Calculations on BiSb3SeTe5 (R3m) with rVV10 yield an average volume per atom of 33.6 Å³ per atom.
Calculations on InCa3N (Pm-3m) with LDA yield a lowest zone-center optical phonon frequency (negative if imaginary) of 105.0 cm-1.
Calculations on Ga3P2Bi (P3m1) with PBEsol+D3(BJ) yield a density of electronic states g(E) within roughly 0.2 eV on either side of the Fermi level of 0.189 states/eV per atom.
Calculations on Ti2SnPb3O9 (P4mm) with r2SCAN yield a formation enthalpy of -2.21 eV per atom.
Calculations on alpha-SnSe (Pnma) with r2SCAN+rVV10 yield a formation enthalpy of -0.48 eV per atom. When SnSe (Pnma) is measured, the formation enthalpy is -86.4 kJ/mol.
Calculations on YLa3O4F4 (I4mm) with PBEsol yield a compression modulus of 118 GPa.
With SevenNet-0 (machine-learned potential), we obtain for Ni4Pt4FeMn (P2/m) (remark: not the ground state) a maximum phonon frequency at Γ (simulation cell) of 320.5 cm-1 and an energy of mixing ΔE_mix (reference states: FePt2Ni2 and MnPt2Ni2, both in space group R-3m) of 6.019 meV per atom.
With PBEsol, we obtain for GaInZn4O7 (P63/mmc) (uniaxial strain ε = +1% along [1-100]) (remark: without LO-TO splitting) a top zone-centre optical mode of 617 cm-1.
With MS2, we obtain for Al2InScN4 (P2/m) a hole effective mass mh* harmonically averaged over directions of 0.564 m₀.
With r2SCAN, we obtain for Cd3GeN (Pm-3m) a formation enthalpy of 0.51 eV per atom.
Calculations on Ge2C (I-4m2) with r2SCAN yield an average volume per atom of 15.1 Å³ per atom.
Calculations on 3R-CuYO2 ((11-20) in-plane biaxial strain of +2%, no out-of-plane cell relaxation) with vdW-DF3-opt1 yield a calculated smallest valence-to-conduction band gap at the same k-point of 2.752 eV.
With HSE06, we obtain for HfTiC2 (Pmmn) a formation enthalpy of -0.98 eV per atom.
Calculations on Pd3Mn (Pm-3m) (lattice fixed to that of MnNi3) with PBEsol yield a magnetic moment per atom of 0.93 Bohr magnetons per atom.
With HSE06+D3(BJ), we obtain for GaInBr6 (C2) (remark: without LO-TO splitting) a top zone-centre optical mode of 226 cm-1.
With PET-OMat-S (machine-learned potential), we obtain for BaC2N2Se2 (C2/c) a Hill shear modulus of 11.72 GPa, an isotropic Young's modulus in the Voigt–Reuss–Hill (VRH) scheme of 29.08 GPa, a VRH Poisson's ratio of 0.241, a polycrystalline longitudinal sound velocity of 3.203 km/s, a transverse acoustic velocity vT in polycrystalline form of 1.872 km/s and a ΘD (elastic) of 212.4 K.
Calculations on CuSrSeF (P4/nmm) (uniaxial strain ε = -2% along [110]) with HSE06 yield a lowest zone-center optical phonon frequency (negative if imaginary) of 61.72 cm-1.
Calculations on Zn5S2SeTe2 (R3m) (uniaxial strain ε = +0.5% along [1-100]) with Stillinger-Weber (force field) yield an average volume per atom of 24.0 Å³ per atom.
Calculations on AlMgBa (I4/mmm) (under uniaxial strain of +2% in the [110] direction, other dimensions fixed) with PET-OMAD-S (machine-learned potential) yield a lowest zone-center optical phonon frequency (negative if imaginary) of 63.21 cm-1.
Calculations on Ga2NiBa (R-3m) with HSE12s yield a calculated energy band gap of 0.00 eV.
Calculations on PtZr6Sb2 (P-62m) (+1.2% biaxial strain parallel to (11-20)) with SevenNet-l3i5 (machine-learned potential) yield an average volume per atom of 22.5 Å³ per atom.
With r2SCAN+rVV10, we obtain for HfSTe (P63mc) an average volume per atom of 26.8 Å³ per atom.
With PET-OMat-S (machine-learned potential), we obtain for A15 Cr3Si ((110) in-plane biaxial strain of -3.6%, no out-of-plane cell relaxation) an energy relative to the unstrained structure of 60.58 meV per atom and a mean in-plane stress (negative in compression) of -25.67 GPa.
With PBEsol, we obtain for AlB3N3As (Pm) a lowest zone-center optical phonon frequency (negative if imaginary) of 106.1 cm-1.
Calculations on W2ZrTa3 (P4/mmm) (uniaxial strain ε = +2% along [001]) with PET-OMAD-S (machine-learned potential) yield an energy relative to the unstrained structure of 3.555 meV per atom and a uniaxial stress (tension positive) of 3.237 GPa.
With r2SCAN, we obtain for zinc blende BP (F-43m) (-1% biaxial strain parallel to (110)) a density of 3.035 g cm⁻³, a ⟨dNN⟩ of 1.946 Å, a shortest center-to-vertex distance in the P coordination polyhedron of 1.946 Å, a first-shell P bond distance (max.) of 1.956 Å and a (110) out-of-plane strain of 0.237 %. As measured, unstrained BP (cubic, F-43m) has a density of 2.97 g/cm³.
With HISS, we obtain for Mg2ScWS3O3 (P1) an average volume per atom of 15.6 Å³ per atom.
With r2SCAN+D3(BJ), we obtain for Zn2SrGe2 (P-3m1) (lattice fixed to that of SrSn2Ge2) a density of electronic states g(E) within roughly 0.2 eV on either side of the Fermi level of 0.589 states/eV per atom.
With SevenNet-l3i5 (machine-learned potential), we obtain for CuCo2Mn2Zr (Imm2) (remark: not the ground state) a formation enthalpy of -0.07 eV per atom.
Calculations on PtAl7 (C2/m) with EAM (force field) yield a Hill shear modulus of 43.27 GPa, an isotropic Young's modulus in the Voigt–Reuss–Hill (VRH) scheme of 113.8 GPa, a VRH Poisson's ratio of 0.315, a polycrystalline longitudinal sound velocity of 5.621 km/s, a transverse acoustic velocity vT in polycrystalline form of 2.919 km/s and a ΘD (elastic) of 388.5 K.
With PBEsol, we obtain for Rb3AsSe4 (I-43m) a hole effective mass mh* harmonically averaged over directions of 1.442 m₀, an elastic tensor component C11 of 29.63 GPa, an elastic tensor component C12 of 5.48 GPa and an elastic tensor component C44 of -3.13 GPa.
With PBEsol, we obtain for PtIrTi (P63/mmc) (remark: without LO-TO splitting) a top zone-centre optical mode of 279 cm-1.